DFT results

| crystal | symmetry | case | theory | magnetic moment per atom [μ_B/atom] |
|---|---|---|---|---|
| titanium vanadium carbide (TiVC2) | #194 | (11-20) surface, thickness t = 7.4 Å | DFT-r2SCAN | 0.16 |